Nb₃Si₂ [P4/mbm] was studied in mBEEF, where its DOS within ~0.2 eV of EF equals 0.592 states/eV per atom.

The (100) facet of LaNbMnGe₂ [I4̄m2] (slab thickness = 4.0 Å) was studied in BEEF-vdW, where its DOS within ~0.2 eV of EF equals 0.765 states/eV per atom, its electron spin polarization in an energy window around EF equals -7.88 % and its largest local spin magnetic moment μ_spin equals 2.423 μ_B.

The (001) facet of Sc₃GeTe₂ [Fddd] (slab thickness = 18.0 Å) was studied in r²SCAN+SOC, where its DOS within ~0.2 eV of EF equals 0.448 states/eV per atom.

Within LDA, the (110) facet of CoNi₂Sn₄ [C2/m] (slab thickness = 7.6 Å) is found to have a DOS within ~0.2 eV of EF of 0.788 states/eV per atom.

Within PBEsol, Ce₂Si₇ [Cmmm] is found to have a DOS within ~0.2 eV of EF of 0.841 states/eV per atom.

Within LDA, the (11-20) surface of NiCu4Al2 [R3m] (4.0 Å film) is found to have a DOS within ~0.2 eV of EF of 0.702 states/eV per atom.

Within PBEsol, the (100) facet of TiIrAu [C2/m] (slab thickness = 4.4 Å) (remark: doubtful) is found to have a DOS within ~0.2 eV of EF of 0.729 states/eV per atom.

Within PBEsol, the (010) facet of Sr₂Pt₂In [C2/c] (slab thickness = 11.9 Å) is found to have a DOS within ~0.2 eV of EF of 0.436 states/eV per atom.

The (100) facet of Au₃Ag₇ [C2/m] (slab thickness = 14.4 Å) was studied in r²SCAN, where its DOS within ~0.2 eV of EF equals 0.299 states/eV per atom.

Within r²SCAN+SOC, La₂Sc₂Sb₂P [I4/mmm] is found to have a DOS within ~0.2 eV of EF of 0.844 states/eV per atom.

Within HSEsol, the (100) surface of HfGe2BiO8 [I-4m2] (10.2 Å film) is found to have a DOS within ~0.2 eV of EF of 0.160 states/eV per atom.

Within HSE06, PdAuIn [R-3m] is found to have a DOS within ~0.2 eV of EF of 0.350 states/eV per atom.

Within LDA, the (100) facet of MgY₂Cu₂ [P4/mbm] (slab thickness = 11.4 Å) (remark: doubtful) is found to have a DOS within ~0.2 eV of EF of 0.869 states/eV per atom.

Ta₃W₄Mo₂ [P3̄m1] was studied in vdW-DF-C09, where its DOS within ~0.2 eV of EF equals 0.473 states/eV per atom.

Within r²SCAN, Hf5Ru4In [P4/mmm] is found to have a DOS within ~0.2 eV of EF of 0.389 states/eV per atom.

The (101̄0) facet of FeCo₃Ni₈ [P3̄1m] (slab thickness = 3.7 Å) was studied in PBEsol+SOC, where its DOS within ~0.2 eV of EF equals 1.566 states/eV per atom, its largest local spin magnetic moment μ_spin equals 2.732 μ_B and its largest orbital moment magnitude on any atom equals 0.109 μ_B.